Calculated properties

B₂BaO₆Pt [R3̄] / r²SCAN / rms displacement at 298 K (O, c) 0.108 Å / rms displacement at 298 K (O, perpendicular to c) 0.081 Å